crystal; symmetry; experimental value; theory; remark; result
ordered Cs1.5Rb0.5S; P-4m2; -; optPBE-vdW; without LO-TO splitting; highest optical phonon frequency at Γ 172 cm⁻¹
iron trialuminide; P4_2/mnm; FeAl3 (C2/m): density = 3.89 g/cm³; DFT (r2SCAN); -; "volumetric mass density 3.725 g/cm^3; avg. NN distance r_NN 2.351 Å; a 6.239 Å; unit-cell parameter c 6.266 Å; mean radius of the first coordination shell around the aluminum site 2.398 Å"
Ag4Ni; C2/m; -; DFT (r2SCAN); doubtful; total magnetic moment per atom 0.10 μB/atom
TiZr2TaN4; Cmmm; -; MACE-MPA-0 (machine-learned potential); -; formation energy -1.51 eV atom⁻¹